When IrBiTe (P213) is calculated with hybrid DFT (HSE06), the enthalpy of formation is -0.42 eV per atom. We ran hybrid DFT (HSE06) on the Cu(Cd) defect (site 1 of 2) in Cd₂ZnTe₃ (Cc, no. 9) (on 1 of 12 sublattice sites) and found that its calculated maximum gap around the Fermi energy is 1.598 eV and its calculated energy gap between occupied and unoccupied states is 0.000 eV. When Au₈Ag₃Al₂ (Cmmm, no. 65) is calculated with r2SCAN+SOC (remark: doubtful: it includes the strain energy of another functional's geometry), the enthalpy of formation is -0.16 eV per atom. We ran hybrid DFT (HSE06) on the (110) CsRbTe₃ surface (Cmc2₁, no. 36) (d_slab = 6.8 Å) and found that its calculated band-gap energy is 1.94 eV.